Calculated properties

r2SCAN-D4//ωB97X-D3(BJ) predicts that the gas-phase dissociative electron attachment e⁻ + SnMe3(SMe) → SnMe3⁻ + SMe (remark: not checked against measurements) has a thermodynamic threshold (T = 0 K) of 1.42 eV.
r2SCAN ΔSCF on r2SCAN+rVV10 geometries predicts that an O atom (in MoO2; bonded to Mo) of the adsorbed product of the step MoO2Cl* → MoO2* + Cl* (earlier: MoO2Cl2 dissociates at its bond to Cl) on pristine rhodium (111) substrate (coverage 1.01 per nm²) (remark: not checked against measurements; the product may have lower forms) has an O 1s BE shift (after adding the work function of the surface without adsorbates, reference: O attached to Mo in MoO2Cl2 vapor) of -4.30 eV, an initial-state contribution to the O 1s core-level shift relative to O bonded to Mo in gas-phase MoO2Cl2, with the work function of the adsorbate-free surface added of -1.43 eV and a final-state term of ΔBE(O 1s) vs. O bonded to Mo in gas-phase MoO2Cl2, after adding the work function Φ of the adsorbate-free surface of -2.87 eV.
r2SCAN+rVV10 gives a tetragonal KNbO3(001) film (space group P4mm) between two short-circuited SrO-terminated SrRuO3(001) electrodes (17 cation planes thick, ending in NbO2, cubic perovskite SrRuO3 strained to fit the film, abrupt single-domain model, planes counted from the interface that the polarization points away from) (remark: not checked against measurements) an average Bader charge of the cations in cation plane 7 of 2.86 e, an average Bader charge of the cations in cation plane 8 of 0.83 e, an average Bader charge of the cations in cation plane 9 of 2.86 e, an average Bader charge of the cations in cation plane 10 of 0.83 e, an average Bader charge of the cations in cation plane 11 of 2.86 e and an average Bader charge of the cations in cation plane 12 of 0.83 e.
HSE06 on r2SCAN+rVV10 geometries predicts that monolayer SnS in the SnS-type structure (in a form with no polar shift, on the polar form's lattice) (remark: not checked against measurements) has an E_tot w.r.t. the polar form of 116.41 meV per 4-atom cell.
RPBE at r2SCAN's lattice gives the C-H pair (C_Al–H_i) in α-Al2O3 (charge +2, C1 symmetry, local vibrational mode: the 3rd highest of 6) (remark: its lab check passed, but had no case like this; may depend on the cell's size and k-points) a wave number within the harmonic approximation of 1456 cm⁻¹.
binary-encounter-Bethe (BEB) theory on Hartree-Fock orbitals with an ωB97M-V threshold predicts that gaseous SO2H2 (name: dihydridodioxosulfur) (remark: not checked against measurements) has a k_ion (Maxwellian electrons, k_BT = 2 eV) of 3.9e-17 m³/s, a k_ion (Maxwellian electrons, k_BT = 3 eV) of 4.8e-16 m³/s, a k_ion (Maxwellian electrons, k_BT = 5 eV) of 4.4e-15 m³/s and a k_ion (Maxwellian electrons, k_BT = 10 eV) of 2.9e-14 m³/s.
HISS predicts that the Si-vacancy pair (Si_Ga–Vac_N) in alpha-GaN (net spin 0 μB at charge +2 and 1 μB at charge +1) (remark: the pair isn't bound at some charges) has a configuration-coordinate difference ΔQ between the q = +2 and q = +1 equilibrium geometries of 2.60 amu^½ Å and a largest single-atom relaxation between charge states +2 and +1 of 0.15 angstrom.
transition-state theory on rev-vdW-DF2//r2SCAN+rVV10 (no better than guessing on published processes) gives the initial uptake of (cyclopentadienyl)tris(dimethylamido)hafnium after the inhibitor pyridine (100 Pa; a layer with a one-molecule gap in each cell wherever it stays) on bare copper(111) versus amorphous SiO2, OH coverage 4.1 nm⁻² (precursor at 10 Pa) (remark: this method missed its lab check on sticking probabilities; first steps on ideal surfaces, not a film's selectivity; one patch of a glass that a learned potential made; the slab has a lower form; this approach missed its lab check on selectivity; uptake on Cu(111) is rough) a log10[uptake rate on Cu(111) / uptake rate on SiO2] at 150 °C of -1.6, a log10[uptake rate on Cu(111) / uptake rate on SiO2] at 250 °C of -2.5 and a log10[uptake rate on Cu(111) / uptake rate on SiO2] at 350 °C of -3.1.
ωB97M-V/SMD//B3LYP-D4 gives the third transition state in the aqueous cleavage of the Si-O bond of Si(OSiH3)2(NH2)-OSiH3 (a cluster model of silicon oxynitride) by HF with H3O⁺ (3 further explicit waters, etchant at 1 mol/L, its parts already together, associative path; at this point: H transfer) a Wiberg bond index of the Si–O bond to the leaving group of 0.49, a charge of the central Si in Knizia's intrinsic atomic orbital scheme of 1.84 e and an IAO atomic charge on the departing O atom of -0.90 e.
hybrid DFT (HSE06) predicts that Al-substituted polar orthorhombic ZrO2 with Al on 6.25% of cation sites, having compensating vacancies on 1.56% and uncompensated vacancies on 1.56% of its O sites (stress-free, one quasi-random Zr30Al2O62 cell, single domain, axis 1 the long one and 3 along the polarization as counted from fluorite) (remark: not checked against measurements) has a stiffness coefficient C11 of 308 GPa, a stiffness coefficient C22 of 385 GPa, a stiffness coefficient C33 of 388 GPa, a stiffness coefficient C23 of 129 GPa, a stiffness coefficient C13 of 91 GPa and a stiffness coefficient C12 of 120 GPa.
BEEF-vdW on rev-vdW-DF2 geometries predicts that an ordered monolayer of the carboxylic acid C12H24O3 (R-COOH → RCOO* + ½ H2, R = 11-hydroxyundecyl) on pristine (110) facet of W (remark: not checked against measurements; a small difference, which magnifies errors; at one density or more, a carboxylate has bent over, and binds through its carbon too) has a reaction energy per additional molecule as coverage goes from 3.54 to 4.04 nm⁻² (negative if favourable) of -3.0 eV.
r2SCAN+rVV10 gives the reaction [C5H7O2]* + Ru(tmm)(CO)3 → [C5H7O2]Ru(tmm)(CO)2* + CO (Ru(tmm)(CO)3 = tricarbonyl(trimethylenemethane)ruthenium) at a full inhibitor layer of acetylacetone (enol) (bound by Hacac → C5H7O2* + ½ H2; 3.3 per nm²) on bare Mo(110) (1.54 nm² cell) (remark: an unconfirmed saddle) a Bader charge on the reacting O atom in the transition state of -1.22 e, a Bader charge on the reacting Ru atom in the transition state of 0.89 e and a Bader charge on the reacting C atom in the transition state of 1.11 e.